Calculations on ordered MoS$_{1.5}$Te$_{0.5}$ (Cm, #8) with GLLB-SC yield a m$_{e}$* of 0.74 mₑ.
Calculations on Mg6 O12 Se1 Te1 (R-3, #148) with PBEsol yield a m$_{e}$* of 0.48 mₑ.
With PW91, we obtain for Al1 Sb1 (F-43m, #216) (remark: doubtful) a m$_{e}$* of 0.17 mₑ. In the lab, it shows an electron mass of 0.4 m_e (zincblende).
With WC, we obtain for Sn2SiGeO8 (Pmmm) a m$_{e}$* of 0.22 mₑ.
With r²SCAN+D3(BJ)-ATM, we obtain for Mo1 Nb1 Re1 S6 (Cm, #8) a m$_{e}$* of 0.82 mₑ.
Calculations on Br3 F1 Na4 (Pm-3m, #221) with vdW-DF-cx yield a m$_{e}$* of 0.37 mₑ.
With PBEsol, we obtain for Zn2PBr (P2) a m$_{e}$* of 0.43 mₑ.
Calculations on Br2 Cl1 I1 K4 (I4/mmm, #139) with r2SCAN yield a m$_{e}$* of 0.35 mₑ.